Task: estimate the DFT-PBEsol result for the band of the O-H stretch of hydrogen-bonded OH bonded to Si (the lower in wavenumber of 2 such; one mode per cell) at the reacting site before the step Sn-O-H* + HfCl4 → Sn-O-HfCl3* + HCl (earlier: SnCl4 binds at O-H and loses Cl as HCl, then H2O replaces the grafted group's Cl with OH, releasing HCl (three times)) on Q³ α-cristobalite SiO2(101) surface (4.9 SiOH nm⁻²) (1.6 nm² cell) (remark: not checked against measurements).
Answer: infrared intensity (per cell, field normal to the surface) 170 km/mol